Simulation summary

formula & space group & theory & remark & highest optical phonon frequency at Γ [cm⁻¹] \\
\hline
RbMgCrF$_{6}$ & P312, no. 149 & DFT-PBEsol & without LO-TO splitting & 541 \\